Simulation summary

Task: estimate the r²SCAN with half a core hole result for an O atom (neighbours Ga at 1.87 Å (which has 4 O), In at 2.02 Å (4 O), Zn at 2.17 Å (4 O); 1.84 Å from the defect) at an O vacancy (charge +2; the missing O was bonded to 1 In, 2 Ga and 1 Zn; nearest metals Ga at 1.9 Å, Ga at 2.0 Å, Zn at 2.1 Å, In at 2.5 Å and Zn at 3.7 Å) in InGaZnO4 (amorphous, low density, 5.24 g/cm³) (remark: such values missed their lab check; a learned potential made the glass; includes a lasting rearrangement of the glass).
Answer: O K-edge onset energy relative to that of the same atom in the defect-free cell -0.02 eV and O K-edge absorption centroid shift relative to the same atom without the defect -0.39 eV

Q: What does r²SCAN with half a core hole give for an O atom (neighbours Zn at 1.94 Å (which has 4 O), Ga at 1.98 Å (4 O), In at 2.24 Å (5 O), In at 2.32 Å (6 O); 2.32 Å from the defect) at an O vacancy (charge +2; the missing O was bonded to 2 Ga and 1 Zn; nearest metals Ga at 2.1 Å, Zn at 2.4 Å, Zn at 3.1 Å, Ga at 3.2 Å and Zn at 3.5 Å) in amorphous oxide with a metal composition of In:Ga:Zn = 1:1:2 (remark: such values missed their lab check; a learned potential made the glass)?
A: The O K-edge onset energy relative to that of the same atom in the defect-free cell is 0.35 eV and the O K-edge absorption centroid shift relative to the same atom without the defect is -0.21 eV.

Q: What does LAK with a full core hole on r²SCAN geometries give for an O atom (neighbours Zn at 1.90 Å (which has 4 O), Zn at 1.91 Å (4 O), In at 2.00 Å (4 O); 3.73 Å from the defect) at an O vacancy (charge +2; the missing O was bonded to 1 Ga and 2 Zn; nearest metals Ga at 1.8 Å, Zn at 2.6 Å, Zn at 3.0 Å, Zn at 3.3 Å and Zn at 3.5 Å) in amorphous In-Ga-Zn oxide (In:Ga:Zn = 1:3:6) (remark: such values missed their lab check; a learned potential made the glass; includes a lasting rearrangement of the glass)?
A: The O K-edge onset energy relative to that of the same atom in the defect-free cell is -0.92 eV and the O K-edge absorption centroid shift relative to the same atom without the defect is 0.26 eV.

Task: estimate the LAK with a full core hole on r²SCAN geometries result for the O atom (of those within 4 Å) whose 1s level changes most at an O vacancy (charge 0) in amorphous oxide with a metal composition of In:Ga:Zn = 10:1:1 (remark: such values missed their lab check; a learned potential made the glass; most sites may ionize in a larger cell; some sites include a lasting rearrangement of the glass).
Answer: avg. O K-edge XAS ΔE_onset (14 sites, ref. same atom without defect) -0.43 eV, lowest value over 14 sites of the oxygen K-edge X-ray absorption onset shift, referenced to the same atom without the defect -0.75 eV, O K-edge XANES onset shift vs. the same atom without the defect (max of 14 sites) 0.25 eV, site-to-site variation in the shift of the oxygen K-edge onset (1σ, 14 sites) 0.25 eV, mean change in the oxygen K-edge X-ray absorption onset energy of the same atom on introducing the defect (3 sites coordinated to 2 In and 1 Ga) -0.55 eV and shift of the onset of the O K-edge absorption (relative to the same atom without the defect, mean over the 5 sites where it's bonded to 4 In) -0.38 eV